Calculated properties

Compound & Symmetry & System & Functional & Remark & Result & measured \\
\hline
(100) tetragonal Zn$_5$SSe$_2$Te$_2$ surface & I-4m2 & 4.1 Å film & r2SCAN & - & ionization potential 5.39 eV & - \\
face-centered cubic Au & - & - & HSE06 & - & density of states within about 0.4 eV of the Fermi level 0.244 states/eV per atom & - \\
monoclinic scandium indium hafnium nitride (ScIn$_2$Hf$_4$N$_7$) & C2/m & substitutional lead on the indium site, 1 in 4 & LDA & doubtful: it includes the strain energy of another functional's geometry & substitution energy 1.64 eV & - \\
(11-20) rhombohedral intermetallic Ag$_3$Cu$_2$Al$_3$ surface & R3m & 7.1 Å film & HSE06 & - & work function 4.06 eV & - \\
Sn3Ge2Si3 & Pmm2 & neutral Sn-on-Ge antisite (site 1 of 2), 32-atom cell & r2SCAN & - & mean outward shift of the defect site's first shell of neighbours 0.127 Å; largest shift of a host atom 0.148 Å & - \\
Hf2SnS3Se3 & P3m1 & Al substituting for Sn, 1 in 4 & HISS & - & calculated widest gap near the Fermi level 1.050 eV; calculated gap between filled and empty levels 0.000 eV & - \\
Sc3NiCu2 & Cmmm & - & mBEEF & - & density of states within about 0.2 eV of the Fermi level 0.667 states/eV per atom & - \\
triclinic In$_3$BiSb$_2$Te$_9$ & P1 & neutral bismuth-on-indium antisite defect (site 3 of 3), 30-atom cell, from the pure elements & OFR2 & doubtful: it includes the strain energy of another functional's geometry & formation energy 0.26 eV & - \\
monoclinic cobalt vanadium oxide (Co$_2$V$_2$O$_7$) & C2/m & (010)-oriented surface, 4.2 Å film & r2SCAN+rVV10 & - & ionization potential 5.66 eV & - \\
(110) tetragonal intermetallic CoPtCu$_2$ surface & P4mm & 5.6 Å film & r2SCAN & - & work function 4.94 eV & - \\
FeSi-type AlPd & - & substitutional tungsten on the palladium site, 1 in 16 & r2SCAN & - & substitution energy 3.51 eV & - \\
In5N2PAs2 & R3m & (11-20) surface, 3.9 Å film & r2SCAN+SOC & - & ionization potential 5.44 eV & - \\
tetragonal intermetallic Mo$_8$Rh$_4$AlNi$_3$ & I4/mmm & - & r2SCAN & - & volume 14.0 Å³ per atom & - \\
tetragonal intermetallic MnRh$_4$NiGa$_2$ & P4/mmm & - & PBEsol & - & lattice constant a 4.205 Å; lattice constant c 5.909 Å & - \\
tetragonal uranium copper arsenide (UCuAs$_2$) & P4/nmm & - & HSE06 & - & density of states within about 0.4 eV of the Fermi level 0.338 states/eV per atom; spin polarisation near the Fermi level 46.88 %; largest spin moment on one atom 2.039 μB & - \\
Mn5Si3-type V$_5$Si$_3$ & - & substitutional arsenic on the silicon site, 1 in 12 & r2SCAN & - & density of states within about 0.4 eV of the Fermi level 0.715 states/eV per atom; spin polarisation near the Fermi level 8.47 %; net spin moment of the cell 7.868 μB; largest spin moment on one atom 0.911 μB & - \\
(100) tetragonal Cd$_5$OS$_4$ surface & I-4m2 & 4.1 Å film & HSE06 & - & mean distance to the nearest neighbour 2.355 Å; shortest distance between two atoms 2.090 Å & - \\
monoclinic intermetallic Pd$_4$AgAu$_2$ & C2/c & - & PBEsol & - & density of states within about 0.4 eV of the Fermi level 1.067 states/eV per atom; energy of mixing from Pd4Au3 and Pd4Ag3 in the Immm structure -6.400 meV/atom & - \\
MnRh2Al3 & P4/mmm & (110) surface, 8.3 Å film & PBEsol & - & net magnetic moment 0.42 μB per atom & - \\
triclinic GaInZnSe$_3$Te & P1 & neutral gallium-on-tellurium antisite defect, 35-atom cell & LDA & doubtful: the moment doesn't fit the electron count, so bands are partly filled on this k-mesh & net spin moment of the cell 0.894 μB; largest spin moment on one atom 0.267 μB & - \\
cubic hafnium antimonide (HfSb) & P2$_1$3 & - & HSE06 & - & calculated band gap 0.00 eV & - \\
orthorhombic intermetallic Ta$_2$NbW$_2$Mo$_2$ & Amm2 & - & PET-MAD-S 1.6 (machine-learned potential) & - & transverse speed of sound in a polycrystal 2.336 km/s; elastic Debye temperature 303.9 K & - \\
tetragonal intermetallic Sr$_2$Ag$_4$ZnSn$_3$ & P-4m2 & neutral silver vacancy (site 2 of 3), 30-atom cell, from the pure elements & r2SCAN & - & formation energy 0.75 eV & - \\
Pt5Ge & C2/m & (110) surface, 4.5 Å film & PBEsol & - & surface energy 1.69 J/m² & - \\
monoclinic intermetallic Pd$_3$Au$_8$ & C2/m & neutral palladium vacancy (next to 11 Au and 1 Pd), 33-atom cell, Au-rich & MACE-MPA-0 (machine-learned potential) & - & formation energy 0.48 eV & - \\
monoclinic gallium aluminum antimonide (Ga$_6$AlSb$_7$) & Cm & neutral antimony-on-gallium antisite defect (site 4 of 6), 42-atom cell & HSE06 & - & calculated widest gap near the Fermi level 0.401 eV; calculated gap between filled and empty levels 0.000 eV; largest spin moment on one atom 0.000 μB & - \\
rhombohedral bismuth telluride (Bi$_2$Te$_3$) & R3m & 2D sheet, 2 layers & HSE06+D3 & - & calculated smallest direct gap 1.038 eV; hole mass (harmonic mean over directions) 0.559 m_e & bulk Bi2Te3 (R-3m): smallest direct gap 0.18 eV \\
triclinic potassium bismuth oxide (K$_3$BiO$_4$) & P-1 & (110)-oriented surface, 7.6 Å film & PBEsol & - & electron affinity 2.96 eV & - \\
intermetallic Zr$_3$Ti$_2$Zn & - & (110) slab, about 9 Å thick & HSE06 & - & calculated band gap 0.00 eV & - \\
triclinic sodium titanium oxide (Na$_4$TiO$_4$) & P-1 & - & HSE06 & - & calculated widest gap near the Fermi level 4.962 eV; calculated gap between filled and empty levels 4.962 eV & - \\
orthorhombic scandium gallium oxide (Sc$_3$GaO) & Cmcm & - & MACE-MPA-0 (machine-learned potential) & - & shear modulus (Hill average) 60.42 GPa; Young's modulus (Hill average) 149.6 GPa; highest zone-centre vibration of the computed cell 327.3 cm⁻¹; Poisson's ratio (Hill average) 0.238; longitudinal speed of sound in a polycrystal 6.369 km/s; transverse speed of sound in a polycrystal 3.735 km/s & - \\
delafossite CuInO2 & R-3m & Zr substituting for Cu, 1 in 13 & HSE06 & - & calculated widest gap near the Fermi level 1.055 eV; calculated gap between filled and empty levels 0.000 eV & - \\